First-principles data

r2SCAN+U gives triclinic KTl₂PuF₆ (P1̄, triclinic) a site moments (Pu) of 4.36 μB.
r2SCAN+rVV10 gives cubic AgCr₂Te₄ (Fd3̄m, cubic) a site moments (Ag) of -0.05 μB, a site moments (Cr) of 3.11 μB and a site moments (Te) of -0.17 μB.
DFT (r2SCAN) gives tetragonal FeCoPd₄ (P4/mmm, tetragonal) a site moments (Fe) of 3.33 μB and a site moments (Co) of 2.26 μB.
DFT (r2SCAN) gives monoclinic KNpTiO₅ (C2/c, monoclinic) a site moments (Np) of 1.78 μB.
r2SCAN+U predicts that trigonal YScNpO₆ (P3̄1c, trigonal) has a site moments (Np) of 1.05 μB and a site moments (O) of -0.05 μB.
DFT (r2SCAN) gives tetragonal FeNi₁₂Sn₃ (P4/mmm, tetragonal) a site moments (Fe) of 3.24 μB.
r2SCAN+rVV10 gives monoclinic K₂La₂PaS₆ (C2/m, monoclinic) a site moments (Pa) of 0.89 μB.
DFT (r2SCAN) gives ScMgCo (I4mm) a site moments (Sc) of -0.31 μB, a site moments (Mg) of -0.06 μB and a site moments (Co) of 1.28 μB.
DFT (r2SCAN) predicts that FeCo2Pt (I-4m2) has a site moments (Fe) of 3.13 μB and a site moments (Pt) of 0.37 μB.
DFT (r2SCAN) gives hexagonal Ba₃Sr₃Ca (P6₃/m, hexagonal) a site moments (Ca) of -0.08 μB.
r2SCAN+U predicts that MnPaPu2O8 (Cmm2) has a site moments (Mn) of 4.25 μB.
r2SCAN+rVV10 predicts that monoclinic LiBaPuS₃ (P2₁/m, monoclinic) has a site moments (Pu) of 4.71 μB.